First-principles data

compound  symmetry  method  remark  result
Hf2Zr3O10  I4/mmm  MACE-MPA-0 (machine-learned potential)  without LO-TO splitting  highest Γ-point phonon frequency 690 cm^-1
orthorhombic LaAlO3  #74  GGA-PBEsol  doubtful  reciprocal of the direction-averaged inverse hole effective mass 1.543 m_e
tetragonal CuInF2Cl2  #99  PBE+D3(BJ)  -  formation enthalpy -1.28 eV per atom
cubic LiAg2Pb  #225  GGA-PBE  -  formation enthalpy -0.13 eV per atom